Simulation summary

| Formula | Symmetry | Theory | Remark | Heat of formation [eV/atom] |
|---|---|---|---|---|
| cubic Mn3Ni | Pm-3m, no. 221 | r2SCAN meta-GGA | doubtful | 0.40 |
| orthorhombic CdZn3S4 | Amm2, no. 38 | PET-MAD-S 1.6 (machine-learned potential) | - | -0.95 |